First-principles data

monoclinic C$_8$H$_{20}$AsLiO$_4$ (space group C2/c), at 9 GPa
functional: HSE06+D3(BJ)
maximum spin magnetic moment on a single atom: 0.770 μ_B

trigonal ordered LiTaSe$_{0.5}$Te$_{1.5}$ (space group P3m1)
functional: r²SCAN
volume per atom: 21.5 Å3/atom

CaPd4In2Sn (space group R-3m)
functional: SOGGA
density of states N(E) averaged over approximately E$_F$ ± 0.2 eV: 0.336 states/eV per atom

orthorhombic ZrV$_2$N (zirconium vanadium nitride) (space group Cmmm), at 10 GPa
functional: MGGAC
density of states N(E) averaged over approximately E$_F$ ± 0.2 eV: 0.814 states/eV per atom
avg. Fermi velocity v$_F$: 2.341 10⁵ m/s